{"formula": "GeSSe", "case": "nanosheet, constrained to the SnSSe lattice", "xc": "HSE06@PBE", "remark": "doubtful", "electron affinity [eV]": 6.03}
{"formula": "ReS2Se2V", "case": "nanosheet", "xc": "PBEsol", "remark": "doubtful", "electron affinity [eV]": 4.36}
{"formula": "GaGe2S5Sb", "case": "nanosheet", "xc": "HSE06", "remark": "doubtful", "electron affinity [eV]": 4.24}
{"formula": "Bi2PbSe4", "case": "nanosheet, uniaxially strained in-plane by +1%, normal to a shortest lattice vector", "xc": "SCAN", "electron affinity [eV]": 5.07}
{"formula": "PtSe2", "case": "nanosheet", "xc": "MS2", "electron affinity [eV]": 4.29}
{"formula": "CuNiO4", "case": "nanosheet, both in-plane lattice constants changed by +2%", "xc": "PBE+U", "electron affinity [eV]": 7.88}
{"formula": "BiGaSe4Sn", "case": "nanosheet", "xc": "HSE03", "remark": "doubtful", "electron affinity [eV]": 4.93}
{"formula": "OSn", "case": "nanosheet, +4% in-plane uniaxial strain perpendicular to the shortest lattice vector, other dimensions fixed", "xc": "rSCAN", "remark": "doubtful: it relaxed to a cell whose proportions differ from the given one's by over 8%", "electron affinity [eV]": 2.78}
{"formula": "HfS2Se2Sn", "case": "nanosheet, uniaxial ε = +1% along the shortest lattice translation", "xc": "HSEsol", "remark": "doubtful", "electron affinity [eV]": 6.16}
{"formula": "Bi2SeTe2", "case": "nanosheet, both in-plane lattice constants changed by +0.75%", "xc": "HSE06@PBE", "electron affinity [eV]": 4.35}
{"formula": "BiIn3Se3Te3", "case": "nanosheet", "xc": "PBEsol", "remark": "doubtful", "electron affinity [eV]": 5.40}
{"formula": "Ga2SSe", "case": "nanosheet", "xc": "LDA", "remark": "doubtful", "electron affinity [eV]": 4.00}
{"formula": "BiGeS4Sb", "case": "nanosheet", "xc": "r²SCAN", "remark": "doubtful", "electron affinity [eV]": 5.98}
{"formula": "Pt2S6Sn", "case": "nanosheet", "xc": "r²SCAN", "electron affinity [eV]": 4.51}
{"formula": "BiSSbTe2", "case": "nanosheet, both in-plane lattice constants changed by -1%", "xc": "PBE", "electron affinity [eV]": 4.27}
{"formula": "S3SeSn2", "case": "nanosheet, both in-plane lattice constants changed by +3%", "xc": "HSE06@PBE", "electron affinity [eV]": 5.22}
{"formula": "AlGe2S5Sb", "case": "nanosheet, both in-plane lattice constants changed by +0.8%", "xc": "HSE06", "remark": "doubtful", "electron affinity [eV]": 4.06}
{"formula": "MoS5SeW2", "case": "nanosheet", "xc": "PBE", "remark": "doubtful", "electron affinity [eV]": 4.04}
{"formula": "GeSe", "case": "nanosheet, both in-plane lattice constants changed by -3%", "xc": "PBEsol", "electron affinity [eV]": 3.38}
{"formula": "As4I3P3", "case": "nanosheet, both in-plane lattice constants changed by +4%", "xc": "PBEsol+D3", "remark": "doubtful", "electron affinity [eV]": 5.23}
{"formula": "Sb2SeTe2", "case": "nanosheet", "xc": "HSE06", "remark": "doubtful", "electron affinity [eV]": 3.98}
{"formula": "Se2W", "case": "nanosheet, both in-plane lattice constants changed by +2%", "xc": "HSE06@PBE", "electron affinity [eV]": 3.54}
{"formula": "S3SeW2", "case": "nanosheet, uniaxially strained in-plane by +0.5%, normal to a shortest lattice vector", "xc": "HSE06", "remark": "doubtful", "electron affinity [eV]": 3.30}
{"formula": "I2NbS", "case": "nanosheet", "xc": "LDA", "electron affinity [eV]": 5.01}
{"formula": "WTe2", "case": "sheet", "xc": "MS2", "electron affinity [eV]": 3.61}
{"formula": "CO2Sn2", "case": "nanosheet, both in-plane lattice constants changed by +3%", "xc": "WC", "electron affinity [eV]": 6.24}
{"formula": "As4S3Se3", "case": "nanosheet, constrained to the Sb4S3Se3 lattice", "xc": "PBE+D3", "remark": "doubtful", "electron affinity [eV]": 5.22}
{"formula": "PtSSe", "case": "sheet", "xc": "PBE", "remark": "doubtful", "electron affinity [eV]": 4.08}
{"formula": "NbReS6W", "case": "nanosheet, both in-plane lattice constants changed by +2.4%", "xc": "PBE", "electron affinity [eV]": 4.76}
{"formula": "GaSbSeTe2", "case": "nanosheet", "xc": "HSE06", "remark": "doubtful", "electron affinity [eV]": 4.83}
{"formula": "Mo2SSe3", "case": "nanosheet", "xc": "HSE06@PBE", "remark": "doubtful", "electron affinity [eV]": 3.75}
{"formula": "MoSSe", "case": "sheet, +1.6% uniaxial strain in its plane, at right angles to a shortest lattice vector, other dimensions held", "xc": "PBE", "remark": "doubtful", "electron affinity [eV]": 4.60}